First-principles data

Task: estimate the MACE-MPA-0 (machine-learned potential) result for Si₃GeP₄SeO (P1, no. 1).
Answer: energy of formation -0.46 eV per atom

Task: estimate the SevenNet-0 (machine-learned potential) result for Ni₂Cu₂N (P4/mmm, no. 123).
Answer: energy of formation 0.26 eV per atom

Task: estimate the DFT-r2SCAN result for Cd3SSeTe (Imm2).
Answer: energy of formation -0.68 eV per atom

Task: estimate the DFT-PBE result for In₃AsSb₂ (Cm, no. 8) (P1 configuration, 50% heteroatomic pairs).
Answer: energy of formation -0.15 eV per atom

Q: What does DFT-PBE give for WPdGe (P6̄2m, no. 189)?
A: The energy of formation is 0.12 eV per atom.

Task: estimate the DFT-PBE result for CuAu-ordered InGaSb2 (P-4m2).
Answer: energy of formation -0.13 eV per atom

Q: What does DFT (LDA) give for HfWO₅ (Pc, no. 7) (remark: doubtful: it includes the strain energy of another functional's geometry)?
A: The energy of formation is -2.93 eV per atom.

Task: estimate the DFT-PBE result for CoCu₂ (I4/mmm, no. 139) (remark: doubtful: it includes the strain energy of another functional's geometry).
Answer: energy of formation 0.15 eV per atom

Q: What does DFT-PBEsol give for L10 FePd?
A: The energy of formation is -0.03 eV per atom.

Task: estimate the DFT-PBE result for Ru₆GeAs (R3̄m, no. 166) (remark: doubtful: it includes the strain energy of another functional's geometry).
Answer: energy of formation 0.24 eV per atom

Task: estimate the DFT-r2SCAN result for Hf₃GeO₈ (P4̄m2, no. 115).
Answer: energy of formation -3.22 eV per atom

Task: estimate the DFT-PBEsol result for MnFeCu3Ni3 (P-4m2).
Answer: energy of formation 0.05 eV per atom

Q: What does SCAN give for MoSSe (P3̄m1, no. 164) (remark: doubtful: it includes the strain energy of another functional's geometry)?
A: The energy of formation is -0.80 eV per atom.

Task: estimate the DFT-PBE result for TaVO5 (Pm).
Answer: energy of formation -2.49 eV per atom

Task: estimate the DFT-PBE result for a 2D sheet of TaTe₂ (remark: doubtful: it includes the strain energy of another functional's geometry).
Answer: energy of formation -0.29 eV per atom

Q: What does DFT-PBE give for NbAlC₂ (P3m1, no. 156)?
A: The energy of formation is -0.02 eV per atom.